DFT results

WC predicts that Bi2 Ca1 Mg2 N6 Zn1 (P1) (remark: doubtful: it includes the strain energy of another functional's geometry) has an energy of mixing from CaMg3Bi2N6 and CaZn3Bi2N6 in the P1 structure of 5.447 meV/atom.